First-principles data

1. tetragonal Ga1 In1 Ni2 (P4/mmm, No. 123): hybrid DFT (HSE06) formation energy from the elements -0.3 eV per atom